Simulation summary

crystal  space group  case  theory  electronic density of states near the Fermi level (within about 0.4 eV) [states/eV per atom]
Zr3Ta5C8  C2/m  neutral Ta vacancy (site 1 of 3), 48-atom cell  rev-vdW-DF2  0.266